The (10$\bar{1}$1) facet of Y$_{2}$Pd$_{4}$Sn in #166 (7.7-Å-thick slab) was studied in PBEsol, where its γ$_{surf}$ equals 1.4 J m⁻².

The (001) surface of SrNiSi in P213 (9.4 Å film) was studied in PBEsol, where its γ$_{surf}$ equals 1.3 J m⁻².

the K5RbAs2(11-20) surface in P3m1, no. 156 (5.8 Å thick film) was studied in r²SCAN, where its γ$_{surf}$ equals 0.2 J m⁻².

The (010) facet of HfZr$_{3}$S$_{6}$ in #12 (21.3-Å-thick slab) was studied in PBEsol, where its γ$_{surf}$ equals 0.8 J m⁻².

Within HSE06, the (100) surface of AgNbSe3 in Cmcm (5.2 Å thick film) (remark: doubtful: it includes the strain energy of another functional's geometry) is found to have a γ$_{surf}$ of 0.9 J m⁻².

Within PBEsol, the (100) facet of RuB in #71 (8.7-Å-thick slab) is found to have a γ$_{surf}$ of 2.9 J m⁻².

The (10$\bar{1}$0) facet of SrIn$_{5}$ in #191 (4.5-Å-thick slab) was studied in r²SCAN+rVV10, where its γ$_{surf}$ equals 0.7 J m⁻².

Within HSE06, the (10$\bar{1}$0) facet of LuIrSn in #189 (19.3-Å-thick slab) (remark: doubtful: it includes the strain energy of another functional's geometry) is found to have a γ$_{surf}$ of 1.6 J m⁻².